Calculated properties

rhombohedral TaTiV$_{3}$W (space group #160) by r2SCAN+SOC (remark: doubtful: it includes the strain energy of another functional's geometry) -> Ta$_{2}$V$_{3}$W–Ti$_{2}$V$_{3}$W mixing energy (R$\bar{3}$m endmembers as reference) 1.689 meV atom⁻¹
hexagonal HfRh$_{6}$Si$_{4}$ (space group #187) by HSE06 hybrid DFT -> density of states within about 0.4 eV of the Fermi energy 0.272 states/eV per atom
cubic Au$_{3}$In (space group #221), neutral N interstitial defect, gold-rich, 32 atoms/cell by r2SCAN+SOC (remark: doubtful) -> formation energy E$_{f}$ 2.63 eV
rhombohedral LaHCl$_{2}$ (space group #160) by r2SCAN+D3(BJ) -> ΔH$_{f}$ -2.17 eV atom⁻¹
tetragonal MgMo$_{4}$Ir$_{5}$ (space group #123) by HISS -> density of states within about 0.2 eV of the Fermi energy 0.368 states/eV per atom
monoclinic NbVO$_{5}$ (space group #11) by MS1 (remark: doubtful: it includes the strain energy of another functional's geometry) -> ΔH$_{f}$ -2.49 eV atom⁻¹
cubic TiCu$_{5}$ (space group #216), neutral Ti-on-Cu antisite defect (16-fold site), copper-rich, 24 atoms/cell by WC (remark: doubtful: it includes the strain energy of another functional's geometry) -> formation energy E$_{f}$ 0.37 eV
monoclinic Mg$_{6}$CdZnO$_{8}$ (space group #12), neutral F interstitial defect, 32-atom simulation cell, with respect to the elemental phases by BEEF-vdW (remark: doubtful: it includes the strain energy of another functional's geometry) -> formation energy E$_{f}$ 1.13 eV
galena (PbS) (space group #225), Ir-on-Pb substitution, with 6.25% iridium by r2SCAN meta-GGA (remark: doubtful) -> cell spin magnetic moment 1 μ_B, maximum spin magnetic moment on a single atom 0.296 μ_B
tetragonal La$_{5}$Ag$_{4}$Sn (101) (space group #123), film thickness 14.6 Å by HSE06 hybrid DFT (remark: doubtful: it includes the strain energy of another functional's geometry) -> γ$_{surf}$ 0.91 J/m2
rhombohedral LaPdGaAl (space group #160), Tl-on-Ga substitution, 1 out of 8 by vdW-DF2 (remark: doubtful: it includes the strain energy of another functional's geometry) -> ΔE$_{sub}$ 1.00 eV
scheelite LiYF$_{4}$ (101), film thickness 9.3 Å by GGA-PBEsol (remark: doubtful: the cell's symmetry or starting geometry may have kept it from a lower structure) -> electron affinity χ 1.43 eV
monoclinic Sn$_{2}$PtS$_{6}$ (space group #12), ultrathin sheet, layer number N = 1 by rVV10 -> cleavage energy E$_{cl}$ 0.38 J/m2
cubic SrLa$_{2}$O$_{4}$ (space group #227), Se-on-O substitution, 1 out of 16 by HISS -> computed widest band gap in the vicinity of the Fermi level 4.670 eV, computed occupied-unoccupied gap 4.670 eV
tetragonal Ba$_{2}$Mn$_{3}$As$_{2}$O$_{2}$ (100) (space group #139), film thickness 5.9 Å by GGA-PBEsol (remark: not the ground state) -> density of states within about 0.2 eV of the Fermi energy 0.572 states/eV per atom, electron spin polarization in an energy window around E$_{F}$ -20.42 %, maximum spin magnetic moment on a single atom 3.718 μ_B
rhombohedral V$_{3}$FeGaSe$_{8}$ (space group #160), neutral vacant Se site (next to 1 Ga and 3 V), 26 atoms/cell by HSE06 hybrid DFT -> cell spin magnetic moment 16 μ_B, maximum spin magnetic moment on a single atom 3.278 μ_B
hexagonal Ag$_{3}$In (space group #194) by r2SCAN meta-GGA -> density of states within about 0.2 eV of the Fermi energy 0.295 states/eV per atom
monoclinic ScGe$_{2}$ (space group #15), neutral vacant Ge site (site 2 of 3), germanium-rich, 48 atoms/cell by MACE-MPA-0 (machine-learned potential) -> formation energy E$_{f}$ 1.14 eV
cubic NbCr (110) (space group #221), film thickness 4.3 Å by DFT-LDA -> magnetic moment per atom 0.67 μ_B/atom
rhombohedral Rh$_{3}$S$_{8}$ (space group #148), neutral native S interstitial, 33 atoms/cell by GGA-PBEsol -> density of states within about 0.4 eV of the Fermi energy 0.378 states/eV per atom
L12 CrPt$_{3}$, Al-on-Cr substitution, 1 out of 8 by PET-OMat-S (machine-learned potential) -> ΔE$_{sub}$ -1.60 eV
hexagonal MgCuSb (10$\bar{1}$0) (space group #186), film thickness 15.0 Å by MS0 -> density of states within about 0.2 eV of the Fermi energy 0.186 states/eV per atom
AlB2-type ZrB$_{2}$, La-on-Zr substitution, 1 out of 8 by GGA-PBEsol -> density of states within about 0.4 eV of the Fermi energy 0.127 states/eV per atom
tetragonal PtAg$_{3}$ (space group #139), Au-on-Ag substitution (site 1 of 2), 1 out of 24 by r2SCAN+D3(BJ)-ATM -> density of states within about 0.4 eV of the Fermi energy 0.268 states/eV per atom